Calculated properties

trigonal Ni₂Al₃ in P3̄m1, free-standing [101̄0] nanowire (d = 0.61 nm), 15 atoms per repeat, as Al9Ni6, 300 K, current along the wire by r2SCAN (remark: not checked against measurements) → ballistic conductance (Fermi level shifted by -0.2 eV) 4.53 G₀, ballistic conductance (Fermi level shifted by -0.1 eV) 2.89 G₀, ballistic conductance (Fermi level shifted by +0.1 eV) 2.69 G₀, ballistic conductance (Fermi level shifted by +0.2 eV) 3.87 G₀
tetragonal Al₃Zr in I4/mmm, free-standing [110] nanowire (d = 0.79 nm), D023 structure, 16 atoms per repeat, as Al12Zr4, 300 K, current along the wire by RPBE on rescaled r²SCAN geometries (remark: not checked against measurements; very sensitive to the Fermi level; run without spin, though it may be magnetic) → ballistic conductance (Fermi level shifted by -0.2 eV) 4.17 G₀, ballistic conductance (Fermi level shifted by -0.1 eV) 3.24 G₀, ballistic conductance (Fermi level shifted by +0.1 eV) 4.17 G₀, ballistic conductance (Fermi level shifted by +0.2 eV) 4.27 G₀
trigonal Pt₂Al₃ in P3̄m1, free-standing [101̄0] nanowire (d = 0.65 nm), 15 atoms per repeat, as Al9Pt6, 300 K, current along the wire by r2SCAN (remark: not checked against measurements; partly reconstructed from the ideal cut; very sensitive to the Fermi level) → ballistic conductance 3.69 G₀, ballistic conductance per cross-sectional area 0.873 ×10¹⁵ S/m², ratio to the bulk's ballistic conductance per area 1.81, ratio to the bulk's conductivity (at the same constant relaxation time) 0.917
cubic TaC in Fm3̄m, free-standing [110] nanowire (d = 1.04 nm), 24 atoms per repeat, as Ta12C12, 300 K, current along the wire by r2SCAN (remark: not checked against measurements; another spin state competes) → ballistic conductance (Fermi level shifted by -0.2 eV) 8.29 G₀, ballistic conductance (Fermi level shifted by -0.1 eV) 5.48 G₀, ballistic conductance (Fermi level shifted by +0.1 eV) 4.89 G₀, ballistic conductance (Fermi level shifted by +0.2 eV) 5.05 G₀